Cd₃MgO₈Sn₂ (#6), -1% equibiaxial strain in (100) by DFT-PBEsol → strain-induced change in total energy 2.012 meV atom⁻¹, direction-averaged in-plane stress σ_ip (positive for tension) -2.466 GPa
chalcopyrite As₂CdGe, +0.75% equibiaxial strain in (001) by DFT (LDA) → strain-induced change in total energy 0.722 meV atom⁻¹, direction-averaged in-plane stress σ_ip (positive for tension) 0.628 GPa
Ge3N4 (P31c), +1% biaxial strain in the (0001) plane by DFT (r2SCAN) → strain-induced change in total energy 2.529 meV atom⁻¹, direction-averaged in-plane stress σ_ip (positive for tension) 3.652 GPa
Ga₈S₂Se₃Te₃ (#6), strained +2.25% in shear between [100] and [010] by SevenNet-l3i5+D3(BJ) (machine-learned potential) → strain-induced change in total energy 0.738 meV atom⁻¹, τ 0.409 GPa